According to r²SCAN+rVV10, an La_Hf + V_O complex at the (010)-plane 180° domain wall in Pca2₁ orthorhombic HfO$_{2}$ (tetragonal mode preserved across the wall, polar layers in registry, charge state +1, defect pair at (0, 0, 0) and (-0.25, -0.25, 0.25) in the nonpolar parent cell, 3-fold coordinated O site, one pair per 53 Å² of wall, wall motion with O remaining inside its cation tetrahedron) (remark: not checked against measurements) has a ΔE‡ for motion of the undefected domain wall, same area of wall of 0.264 eV. At the LDA on r²SCAN+rVV10 geometries level, Y dopant on the Hf site at the 180° (010) domain wall in orthorhombic Pca2_1 Hf$_{0.5}$Zr$_{0.5}$O$_{2}$ (with the tetragonal pattern kept and the polar layers in register, cations ordered in planes that alternate along c, at +1% biaxial strain across the polar axis, charge -1, defect at (0, 0, 0) of the non-polar parent's cell, one defect per 53 Å² of wall, wall moving with oxygen staying in its cation tetrahedron) (remark: not checked against measurements) shows a ΔE‡ for motion of the undefected domain wall, same area of wall of 0.138 eV.